Simulation summary

compound; system; functional; remark; Ga 1s binding energy shift in the initial-state approximation, relative to the Ga mean in the pristine film [eV]; initial-state Ga 1s core-level shift (CLS) from the same atom's binding energy in the pristine structure [eV]
amorphous InGaZnO4 generated with a cooling rate of 270 K/ps; "Ga atom (bonded to 4 O; 2.62 Å from the defect) at interstitial H (charge +1; as a hydroxyl; nearest metals Ga at 2.4 Å, Ga at 2.6 Å, In at 2.7 Å, In at 2.8 Å and Ga at 2.9 Å)"; DFT-r2SCAN; "not checked against measurements; a learned potential made the glass; without the cell's charged background, about 0.2 eV higher per unit of positive charge; with the core hole its sign may differ"; 0.19; 0.18
Ga2O3 with an amorphous structure; "Ga atom (bonded to 5 O; 2.37 Å from the defect) at an O vacancy (charge +2; the missing O was bonded to 3 Ga; nearest metals Ga at 1.8 Å, Ga at 2.2 Å, Ga at 2.4 Å, Ga at 2.4 Å and Ga at 3.2 Å)"; DFT-r2SCAN; "not checked against measurements; a learned potential made the glass; includes a lasting rearrangement of the glass; without the cell's charged background, about 0.2 eV higher per unit of positive charge; with the core hole its sign may differ"; 0.52; 0.31
amorphous In-Ga oxide (In:Ga = 3:1); "Ga atom (bonded to 4 O; 3.57 Å from the defect) at an O vacancy (charge +2; the missing O was bonded to 2 In and 1 Ga; nearest metals In at 2.4 Å, In at 2.5 Å, Ga at 3.0 Å, In at 3.2 Å and Ga at 3.4 Å)"; DFT-r2SCAN; "not checked against measurements; a learned potential made the glass; without the cell's charged background, about 0.2 eV higher per unit of positive charge; with the core hole its sign may differ"; -0.16; 0.03
amorphous InGaO_x (In/Ga = 1/1); "Ga atom (bonded to 4 O; 2.49 Å from the defect) at an O vacancy holding two H (charge 0; as two H on metals; the missing O was bonded to 1 In and 2 Ga; nearest metals Ga at 1.8 Å, In at 2.1 Å, Ga at 2.9 Å, Ga at 3.0 Å and Ga at 3.3 Å)"; DFT-r2SCAN; "not checked against measurements; a learned potential made the glass; includes a lasting rearrangement of the glass; with the core hole its sign may differ"; 0.01; 0.19
amorphous In-Ga-Zn-O (In:Ga:Zn = 1:1:2); "Ga atom (bonded to 4 O; 3.41 Å from the defect) at interstitial H (charge -1; as H on metal; nearest metals Ga at 1.6 Å, Ga at 2.4 Å, In at 2.4 Å, Zn at 2.5 Å and Zn at 3.2 Å)"; DFT-r2SCAN; "not checked against measurements; a learned potential made the glass; usually not the lowest form at this charge; without the cell's charged background, about 0.2 eV higher per unit of positive charge; with the core hole its sign may differ"; 0.08; -0.11
amorphous In-Ga-Zn oxide (In:Ga:Zn = 1:4:1); "Ga atom (bonded to 4 O and 1 H; to 5 O without the defect; 1.97 Å from the defect) at an O vacancy holding one H (charge +1; as H on metal; the missing O was bonded to 3 Ga; nearest metals Ga at 1.8 Å, Ga at 2.0 Å, Ga at 2.2 Å, Ga at 3.1 Å and Zn at 3.1 Å)"; DFT-r2SCAN; "not checked against measurements; a learned potential made the glass; without the cell's charged background, about 0.2 eV higher per unit of positive charge; with the core hole its sign may differ"; 0.78; 0.54
amorphous GaZnO_x (Ga/Zn = 2/1); "Ga atom (bonded to 4 O; 3.98 Å from the defect) at interstitial H (charge -1; as H on metal; nearest metals Ga at 1.6 Å, Ga at 2.1 Å, Ga at 2.9 Å, Zn at 3.1 Å and Zn at 3.2 Å)"; DFT-r2SCAN; "not checked against measurements; a learned potential made the glass; usually not the lowest form at this charge; includes a lasting rearrangement of the glass; without the cell's charged background, about 0.2 eV higher per unit of positive charge; with the core hole its sign may differ"; 0.10; 0.03
amorphous InGaO_x (In/Ga = 2/1); "Ga atom (bonded to 4 O; 2.93 Å from the defect) at interstitial H (charge -1; as H on metal; nearest metals In at 1.9 Å, Ga at 2.4 Å, In at 2.6 Å, Ga at 2.9 Å and In at 3.0 Å)"; DFT-r2SCAN; "not checked against measurements; a learned potential made the glass; usually not the lowest form at this charge; without the cell's charged background, about 0.2 eV higher per unit of positive charge; with the core hole its sign may differ"; -0.04; -0.02
amorphous In-Ga-Zn oxide (In:Ga:Zn = 2:3:1); "Ga atom (bonded to 6 O; 3.78 Å from the defect) at an O vacancy holding one H (charge +1; as H on metal; the missing O was bonded to 2 In and 1 Ga; nearest metals Ga at 1.7 Å, In at 2.1 Å, In at 3.3 Å, In at 3.5 Å and Ga at 3.6 Å)"; DFT-r2SCAN; "not checked against measurements; a learned potential made the glass; without the cell's charged background, about 0.2 eV higher per unit of positive charge; with the core hole its sign may differ"; -0.23; -0.04
amorphous Ga-Zn oxide (Ga:Zn = 1:5); "Ga atom (bonded to 4 O; 3.85 Å from the defect) at an O vacancy (charge +2; the missing O was bonded to 1 Ga and 2 Zn; nearest metals Zn at 2.3 Å, Zn at 2.6 Å, Zn at 2.7 Å, Zn at 2.7 Å and Ga at 3.1 Å)"; DFT-r2SCAN; "not checked against measurements; a learned potential made the glass; includes a lasting rearrangement of the glass; without the cell's charged background, about 0.2 eV higher per unit of positive charge; with the core hole its sign may differ"; -0.46; -0.03
amorphous In-Ga-Zn-O (In:Ga:Zn = 1:2:1); "Ga atom (bonded to 5 O; to 6 O without the defect; 3.79 Å from the defect) at interstitial H (charge -1; as a hydroxyl; nearest metals Ga at 2.5 Å, Ga at 2.6 Å, Ga at 2.6 Å, Ga at 2.6 Å and In at 2.6 Å)"; DFT-r2SCAN; "not checked against measurements; a learned potential made the glass; metals trap two of the electrons, and in HSE06 such forms are almost never as stable as charge +1; without the cell's charged background, about 0.2 eV higher per unit of positive charge; with the core hole its sign may differ"; 0.15; -0.12
amorphous In-Ga-Zn-O (In:Ga:Zn = 3:1:2); "Ga atom (neighbours O at 1.83, 1.85 and 1.86 Å; H at 1.60 Å; nearest metal Ga at 3.10 Å; 1.6 Å from the defect) at an O vacancy holding one H (charge +1; as H on metal; the missing O was bonded to 2 In and 1 Ga; nearest metals Ga at 1.8 Å, In at 2.2 Å, In at 2.4 Å, Ga at 3.4 Å and Zn at 3.5 Å)"; DFT-r2SCAN; "not checked against measurements; a learned potential made the glass; without the cell's charged background, about 0.2 eV higher per unit of positive charge; with the core hole its sign may differ"; 0.63; 0.55
amorphous Ga-Zn oxide (Ga:Zn = 5:1); "Ga atom (bonded to 4 O; 2.91 Å from the defect) at an O vacancy (charge +2; the missing O was bonded to 1 Ga and 2 Zn; nearest metals Ga at 2.3 Å, Zn at 2.9 Å, Ga at 2.9 Å, Zn at 2.9 Å and Ga at 3.3 Å)"; DFT-r2SCAN; "not checked against measurements; a learned potential made the glass; without the cell's charged background, about 0.2 eV higher per unit of positive charge; with the core hole its sign may differ"; 0.47; 0.16
amorphous In-Ga-Zn-O (In:Ga:Zn = 1:3:2); "Ga atom (bonded to 4 O; 2.72 Å from the defect) at interstitial H (charge -1; as H on metal; nearest metals In at 1.8 Å, Ga at 2.7 Å, Ga at 2.7 Å, Zn at 2.8 Å and Zn at 2.9 Å)"; DFT-r2SCAN; "not checked against measurements; a learned potential made the glass; usually not the lowest form at this charge; without the cell's charged background, about 0.2 eV higher per unit of positive charge; with the core hole its sign may differ"; 0.47; 0.01
amorphous In-Ga-Zn-O (In:Ga:Zn = 2:1:1); "Ga atom (bonded to 4 O; to 5 O without the defect; 2.44 Å from the defect) at an O vacancy (charge 0; the missing O was bonded to 2 In, 1 Ga and 1 Zn; nearest metals Zn at 1.4 Å, In at 2.3 Å, In at 2.4 Å, Ga at 2.4 Å and Zn at 3.5 Å)"; DFT-r2SCAN; "not checked against measurements; a learned potential made the glass; it may ionize in a larger cell; with the core hole its sign may differ"; 0.40; 0.37
amorphous In-Ga-Zn-O (In:Ga:Zn = 3:2:1); "Ga atom (bonded to 4 O; 3.37 Å from the defect) at an O vacancy (charge +2; the missing O was bonded to 2 In and 1 Ga; nearest metals In at 2.2 Å, Ga at 2.3 Å, In at 2.6 Å, In at 3.0 Å and Ga at 3.4 Å)"; DFT-r2SCAN; "not checked against measurements; a learned potential made the glass; without the cell's charged background, about 0.2 eV higher per unit of positive charge; with the core hole its sign may differ"; 0.12; -0.03
amorphous In-Ga oxide (In:Ga = 1:2); "Ga atom (bonded to 4 O; 3.23 Å from the defect) at an O vacancy (charge +2; the missing O was bonded to 4 In; nearest metals In at 2.0 Å, In at 2.2 Å, In at 2.5 Å, Ga at 3.2 Å and In at 3.5 Å)"; DFT-r2SCAN; "not checked against measurements; a learned potential made the glass; includes a lasting rearrangement of the glass; without the cell's charged background, about 0.2 eV higher per unit of positive charge; with the core hole its sign may differ"; 0.44; 0.29
amorphous GaZnO_x (Ga/Zn = 1/1); "Ga atom (bonded to 4 O; 3.15 Å from the defect) at interstitial H (charge +1; as a hydroxyl; nearest metals Ga at 2.4 Å, Ga at 2.4 Å, Ga at 2.9 Å, Ga at 3.1 Å and Ga at 3.7 Å)"; DFT-r2SCAN; "not checked against measurements; a learned potential made the glass; without the cell's charged background, about 0.2 eV higher per unit of positive charge; with the core hole its sign may differ"; 0.31; 0.00
amorphous In-Ga-Zn-O (In:Ga:Zn = 4:1:1); "Ga atom (bonded to 4 O; to 5 O without the defect; 2.25 Å from the defect) at an O vacancy (charge +2; the missing O was bonded to 3 In and 1 Ga; nearest metals In at 2.2 Å, Ga at 2.2 Å, In at 2.4 Å, In at 2.7 Å and Zn at 3.0 Å)"; DFT-r2SCAN; "not checked against measurements; a learned potential made the glass; includes a lasting rearrangement of the glass; without the cell's charged background, about 0.2 eV higher per unit of positive charge; with the core hole its sign may differ"; 0.46; 0.47
amorphous In-Ga-Zn-O (In:Ga:Zn = 10:1:1); "Ga atom (bonded to 5 O; 2.38 Å from the defect) at interstitial H (charge -1; as a hydroxyl; nearest metals Zn at 2.3 Å, Ga at 2.4 Å, In at 2.6 Å, In at 2.6 Å and In at 2.9 Å)"; DFT-r2SCAN; "not checked against measurements; a learned potential made the glass; it may ionize in a larger cell; metals trap two of the electrons, and in HSE06 such forms are almost never as stable as charge +1; includes a lasting rearrangement of the glass; without the cell's charged background, about 0.2 eV higher per unit of positive charge; with the core hole its sign may differ"; 0.20; 0.54
amorphous In-Ga-Zn-O (In:Ga:Zn = 1:3:6); "Ga atom (bonded to 5 O; 3.72 Å from the defect) at interstitial H (charge -1; as H on metal; nearest metals Ga at 1.6 Å, Ga at 2.3 Å, Zn at 2.6 Å, Zn at 3.1 Å and Zn at 3.3 Å)"; DFT-r2SCAN; "not checked against measurements; a learned potential made the glass; usually not the lowest form at this charge; without the cell's charged background, about 0.2 eV higher per unit of positive charge; with the core hole its sign may differ"; 0.28; -0.03
amorphous In-Ga-Zn oxide (In:Ga:Zn = 2:2:1); "Ga atom (bonded to 5 O; 3.25 Å from the defect) at interstitial H (charge -1; as H on metal; nearest metals Ga at 1.6 Å, In at 1.9 Å, Ga at 2.7 Å, Zn at 3.1 Å and Ga at 3.2 Å)"; DFT-r2SCAN; "not checked against measurements; a learned potential made the glass; usually not the lowest form at this charge; without the cell's charged background, about 0.2 eV higher per unit of positive charge; with the core hole its sign may differ"; 0.39; -0.11
amorphous In-Ga oxide (In:Ga = 1:5); "Ga atom (bonded to 4 O and 1 H; to 4 O without the defect; 2.04 Å from the defect) at an O vacancy holding one H (charge -1; as H on metal; the missing O was bonded to 3 Ga; nearest metals Ga at 2.1 Å, Ga at 2.2 Å, Ga at 2.3 Å, Ga at 3.1 Å and Ga at 3.7 Å)"; DFT-r2SCAN; "not checked against measurements; a learned potential made the glass; metals trap two of the electrons, and in HSE06 such forms are almost never as stable as charge +1; includes a lasting rearrangement of the glass; without the cell's charged background, about 0.2 eV higher per unit of positive charge; with the core hole its sign may differ"; 0.18; -0.07